DFT (PBEsol) run on Zr impurity at the (11-21) symmetric tilt boundary with [1-100] tilt axis in hexagonal close-packed Ru, one solute per 0.84 nm² of boundary area (remark: the same calculation in r2SCAN missed its lab check) finished: ΔE_seg for the most stable segregation site, bulk Ru substitutional reference (negative = attractive) = -0.56 eV